Simulation summary

1. hexagonal Zn2Fe3Ho [P6/mmm, #191]: LDA (VWN) computed band-gap energy 0.00 eV
2. monoclinic In3ScSe4Te2 [Cm, #8]: r²SCAN+D3(BJ) (remark: doubtful: it includes the strain energy of another functional's geometry) E_form -0.85 eV per atom
3. WNi2Si3 [Pmc21], +1.5% biaxial strain in the (100) plane, other dimensions held: PET-OMAD-S (machine-learned potential) strain energy 6.475 meV atom⁻¹, avg. in-plane stress (+ = tension) 5.318 GPa
4. Ga3B4N4P3 [R3m]: MS-B86bl density of states within about 0.4 eV of the Fermi energy 0.095 states/eV per atom
5. orthorhombic PdCo3Mn [Imm2, #44], under biaxial strain of -3.6% in the (010) plane, other dimensions fixed: r²SCAN computed band-gap energy 0.00 eV
6. trigonal Ta2SrO6 [P-31m, #162], biaxially strained by +2.4% in the (10-10) plane: MS0 (remark: doubtful) effective mass of electrons 1.76 m₀
7. HfGeTe4 [Cmc21], at 1.5 GPa: HSE06 computed E_g^dir 0.727 eV
8. orthorhombic PbTlBr3 [Pnma, #62]: PET-MAD-S 1.6 (machine-learned potential) E_form -1.17 eV per atom
9. Sc6Cu4AlIn [Cmmm]: PET-OMat-S (machine-learned potential) atomic volume 18.5 A^3/atom
10. orthorhombic In2PdNi [Pmmm, #47], Pmmm ordering: SevenNet-0 (machine-learned potential) atomic volume 16.8 A^3/atom
11. triclinic C17H13F3O5S [P-1, #2]: rVV10 hole effective mass m_h* harmonically averaged over directions 2.104 m₀
12. trigonal W3TiC2N2 [P3m1, #156], using the CrW3C2N2 cell parameters: GGA-PBEsol density of states within about 0.2 eV of the Fermi energy 0.393 states/eV per atom, spin polarisation of the electronic states near the Fermi level -1.90 %, maximum local spin moment 0.189 μ_B
13. orthorhombic PtNO2F6 [Cmmm, #65]: TM net spin moment 0.10 μ_B/atom
14. TlCdCrBr6 [P312]: CAM-B3LYP maximum local spin moment 2.992 μ_B
15. hexagonal IrCoTa [P6_3/mmc, #194]: MACE-MPA-0 (machine-learned potential) E_form -0.49 eV per atom
16. tetragonal Sb4GaAs5 [I-4, #82], using the In4GaAs5 cell parameters: GGA-PBEsol density of states within about 0.2 eV of the Fermi energy 0.513 states/eV per atom
17. trigonal NbHf3C2Si2 [P3m1, #156]: GGA-PBEsol (remark: doubtful: two programs disagree under PBEsol) absorption index k at 589 nm 2.470
18. monoclinic PdTcO4 [P2_1/c, #14], using the MnPdO4 cell parameters: HSE06 (remark: doubtful: a missing or small moment may come from starting with too little spin, or none) computed band-gap energy 0.00 eV
19. Ti2Rh8Zn3InGa2 [I4/mmm]: r²SCAN optical reflectance for 589 nm light 54.12 %, RI at 589 nm 4.322, absorption index k at 589 nm 3.059, RI at 193 nm 1.354, absorption index k at 193 nm 1.861
20. orthorhombic PtCoGeSi [Pmc2_1, #26], shear strain of +5.4% between the [001] and [100] directions: PET-OMat-S (machine-learned potential) strain energy 12.14 meV atom⁻¹, shear stress τ 5.077 GPa
21. tetragonal PbFe5 [P4/mmm, #123], NM calculation: r²SCAN atomic volume 12.5 A^3/atom
22. rhombohedral Bi2Se3 [R-3, #148]: r²SCAN D_calc 6.737 g/cm3, nearest-neighbor distance averaged over all atoms 2.936 angstrom, a-axis lattice constant 7.275 angstrom, c lattice constant 21.13 angstrom, Bi-site bond length averaged over the 6 nearest neighbours 2.950 angstrom [measured: Bi2Se3 (R-3m): density = 7.51 g/cm³ (298 K)]
23. monoclinic TaSrF7 [P2_1/m, #11]: HSE06 computed E_g^dir 7.912 eV
24. trigonal In2CuAuSb4 [P3m1, #156]: PET-MAD-S 1.6 (machine-learned potential) shear modulus (VRH average) 14.65 GPa, modulus of elasticity (Hill average) 40.58 GPa, c11 81.52 GPa, c12 46.94 GPa, c13 49.92 GPa, c33 73.74 GPa
25. ZrTaNb6 [Amm2], +2.4% shear strain between [001] and [010]: HISS density of states within about 0.2 eV of the Fermi energy 0.982 states/eV per atom, strain energy 0.979 meV atom⁻¹, shear stress τ 0.865 GPa
26. orthorhombic GaB3N3P [Amm2, #38]: GFN1-xTB (tight binding) (remark: doubtful: it relaxed to a cell whose proportions differ from the given one's by over 8%) atomic volume 13.9 A^3/atom
27. tetragonal ZnHgCaSi2 [I-4m2, #119]: HISS density of states within about 0.2 eV of the Fermi energy 0.150 states/eV per atom
28. orthorhombic FeNa2Br4 [Cmmm, #65], ↑↑↓: BLYP maximum local spin moment 3.444 μ_B
29. monoclinic V2Cu6S4TeSe3 [Cm, #8], biaxially strained by +1% in the (001) plane: SevenNet-0+D3(BJ) (machine-learned potential) strain energy 0.771 meV atom⁻¹, avg. in-plane stress (+ = tension) 0.608 GPa
30. rhombohedral PtPd2CoS6 [R-3, #148]: HSE06 E_form -0.21 eV per atom
31. SrNiO3 [Pm-3m]: r²SCAN+rVV10 (remark: doubtful) maximum local spin moment 0.892 μ_B
32. CdSb4Te7 [P-3m1]: TPSS computed band-gap energy 0.20 eV